Simulation summary

Task: estimate the PBEsol+DMFT result for monoclinic As4Ca2NiPd (space group Pm).
Answer: maximum PM-phase persistent d-shell moment 0.071 Bohr magnetons, maximum short-time (τ = 0) d-shell moment 1.000 Bohr magnetons and quasiparticle mass enhancement 1.107

Task: estimate the DD-r2SCANH result for ZnGaNO (space group Pmc21).
Answer: theoretical largest energy gap near the Fermi level 3.030 eV and theoretical occupied-unoccupied gap 3.030 eV

Task: estimate the DFT-HSE06 result for Ti3TaCu2 (space group P4/mmm).
Answer: Hill-averaged Poisson ratio 0.360, vL (polycrystal) 5.010 km s⁻¹, polycrystalline transverse sound velocity 2.342 km s⁻¹ and θD from elastic constants 314.1 K

Q: What does DFT-r2SCAN give for neutral B at an interstitial site in orthorhombic AgAu5 (space group Amm2) (36-atom host supercell)?
A: The largest displacement of a host atom is 0.140 Å.